{"compound": "scheelite-type barium tungstate", "space_group": "I41/a, tetragonal", "system": "substitutional Zr impurity at the Ba site (Zr(Ba)), site fraction 1/4", "method": "hybrid DFT (HSE06)", "computed widest band gap in the vicinity of the Fermi level [eV]": 3.286, "computed gap between the highest occupied and lowest unoccupied levels [eV]": 0.649}
{"compound": "cesium dihydrogen arsenate", "space_group": "Fdd2, orthorhombic", "method": "MGGAC", "remark": "doubtful", "hole conductivity effective mass (directional harmonic mean) [mₑ]": 7.056}
{"compound": "Lu3BiO3", "space_group": "C2/m, monoclinic", "method": "hybrid DFT (HSE06)", "computed widest band gap in the vicinity of the Fermi level [eV]": 0.529, "computed gap between the highest occupied and lowest unoccupied levels [eV]": 0.529}
{"compound": "YNiP2", "space_group": "I-4m2, tetragonal", "system": "substitutional Se impurity at the P site (Se(P)), site fraction 1/18", "method": "DFT (PBEsol)", "ΔE_sub [eV]": 0.21}
{"compound": "Ti3W", "space_group": "Cmcm", "method": "DFT (PBEsol)", "volume per atom [Å^3/atom]": 16.0}
{"compound": "Sb2SSeTe", "space_group": "C2/m", "system": "sheet, 1 layer", "method": "MACE-MPA-0+D3(BJ) (machine-learned potential)", "E_f [eV per atom]": -0.20}
{"compound": "Y2PtSi3", "space_group": "P6/mmm, hexagonal", "system": "substitutional Zr impurity at the Y site (Zr(Y)) (next to 12 Si), site fraction 1/8", "method": "DFT (r2SCAN)", "electronic density of states near the Fermi level (within about 0.4 eV) [states/eV per atom]": 0.293}
{"compound": "Cr5Ir4", "space_group": "I4/mmm, tetragonal", "method": "DFT (PBEsol)", "computed VBM–CBM gap [eV]": 0.00}